First-principles data

an O vacancy near the interface of amorphous Hf0.5Zr0.5O2 on amorphous SiO2, 3.1 Å into the amorphous SiO2 from interface 1, at a site bonded to 2 Si by HISS (remark: one site in one model; a metastable level in HSE06; a nearby site is lower; a lower state of another sort isn't counted; the same calculation in HSE06 missed its lab check) -> transition level above valence band of amorphous Hf0.5Zr0.5O2 (+1/0) 2.87 eV